Calculated properties

r²SCAN+rVV10//rev-vdW-DF2 run on net reaction IrH(PF3)4 + 1/4 HCHO → Ir + 4 PF3 + 1/4 CH4 + 1/4 H2O (solid Ir, all other species gaseous) (remark: this method missed its lab check, putting depositions too far uphill) finished: electronic contribution to the reaction energy = 2.39 eV, free energy change of the reaction at 200 °C, 1 bar of each gas = -0.26 eV, free energy change of the reaction at 300 °C, 1 bar of each gas = -0.77 eV, free energy change of the reaction at 400 °C, 1 bar of each gas = -1.27 eV
optB88-vdW//rev-vdW-DF2 run on the reaction Mo((CH3)3CN)2(N(CH3)2)2(g) + 6 N2H4(g) → Mo(s) + 12 HCN(g) + 21 H2(g) + 2 N2(g) (remark: this method missed its lab check, putting depositions too far uphill) finished: electronic contribution to the reaction energy = 18.83 eV, free energy change of the reaction at 200 °C, 1 bar of each gas = -4.75 eV, free energy change of the reaction at 300 °C, 1 bar of each gas = -8.53 eV, free energy change of the reaction at 400 °C, 1 bar of each gas = -12.37 eV
RPBE//rev-vdW-DF2 run on the reaction 1/2 [RuF5]2(g) + 5/2 CH3CH2OH(g) → Ru(s) + 5/2 CH3CHO(g) + 5 HF(g) (remark: this method missed its lab check, putting depositions too far uphill) finished: electronic contribution to the reaction energy = -1.61 eV, free energy change of the reaction at 200 °C, 1 bar of each gas = -5.11 eV, free energy change of the reaction at 300 °C, 1 bar of each gas = -5.76 eV, free energy change of the reaction at 400 °C, 1 bar of each gas = -6.41 eV
RPBE//rev-vdW-DF2 run on overall reaction RhCl(CO)2(g) + (1/3) Al(CH3)3(g) → Rh(s) + (1/3) AlCl3(g) + (1/2) C2H6(g) + 2 CO(g) (remark: this method missed its lab check, putting depositions too far uphill) finished: electronic contribution to the reaction energy = -0.46 eV, free energy change of the reaction at 200 °C, 1 bar of each gas = -1.25 eV, free energy change of the reaction at 300 °C, 1 bar of each gas = -1.41 eV, free energy change of the reaction at 400 °C, 1 bar of each gas = -1.56 eV
RPBE//rev-vdW-DF2 run on the reaction 7 Al(CH3CH(CH2)CH3)3(g) + TiBr4(g) → Al3Ti(s) + 4 Al(CH3CH(CH2)CH3)2Br(g) + 13 CH3C(CH2)CH3(g) + 13/2 H2(g) (remark: this method missed its lab check, putting depositions too far uphill) finished: electronic contribution to the reaction energy = 4.39 eV, free energy change of the reaction at 200 °C, 1 bar of each gas = -8.49 eV, free energy change of the reaction at 300 °C, 1 bar of each gas = -10.78 eV, free energy change of the reaction at 400 °C, 1 bar of each gas = -13.09 eV